Computed values

crystal, case, method, shortest bond length Zr-O [Å], longest bond length Zr-O [Å], bond length Zr-F (to the adsorbate) [Å]
hydroxylated m-ZrO2(-111) at a bridging OH coverage of 4.5 nm⁻², "surface Zr atom (bonded to 6 O, and to F of the adsorbate; 1.6 Å below the adsorbate-free surface's top heavy atom) beside intact adsorbed SF6, surface concentration Γ = 0.75 nm⁻²", r2SCAN+rVV10, 1.98, 2.32, 2.68